Computed values

At the CAM-B3LYP level, Ge1 In4 Sb2 Te1 (I-42m, No. 121) shows a computed band gap of 2.34 eV.
At the rSCAN level, 4H-SiC (-2.4% (0001) biaxial strain) shows a computed band gap of 2.41 eV. In experiments on unstrained SiC (4H, P63mc), the band gap is 3.26 eV (below 5 K).
At the DFT-HSE06 level, Ag2 Be1 Ge1 Se1 Te3 (P1, No. 1) (+1.5% (001) biaxial strain) shows a computed band gap of 1.25 eV.
At the GW (G₀W₀@r2SCAN) level, Cd5 Hg1 S3 Se3 (P3m1, No. 156) shows a computed band gap of 1.21 eV.
According to vdW-DF3-opt1, C2 N2 (Pbca, No. 61) has a computed band gap of 4.31 eV.
According to WC, RbKAg2Se2 (P-3m1) (remark: doubtful: the gap is so narrow that the bands may be crossed or inverted) has a computed band gap of 0.03 eV.
At the DFT-r2SCAN level, ordered KLi2P0.5Sb0.5 (Pmm2, No. 25) shows a computed band gap of 1.19 eV.
At the r2SCANh+SOC level, bismuth selenide (Bi2Se3) (P2_1/m, No. 11) (-4.5% (100) biaxial strain) shows a computed band gap of 1.17 eV. Experimentally, unstrained Bi2Se3 (rhombohedral, R-3m) has a band gap of 0.3 eV (single crystal).